Computed values

Compound  Space group  Case  Method  Remark  Surface energy per unit area [J/m^2]
anti-CdI2-type Ti2O  P-3m1  (10-10) surface, 12.9 Å film  r2SCAN  -  2.95
orthorhombic ordered Cs0.5Rb0.5O  Imm2  (100)-oriented surface, 10.5 Å film  TPSS  doubtful: it includes the strain energy of another functional's geometry  0.33
rhombohedral ordered Sr0.2Ca0.8S  R-3m  (11-20)-oriented surface, 8.1 Å film  optB88-vdW  doubtful: it includes the strain energy of another functional's geometry  1.11
tetragonal MoNb  I41/amd  (110)-oriented surface, 6.7 Å film  PET-OMat-S (machine-learned potential)  -  2.47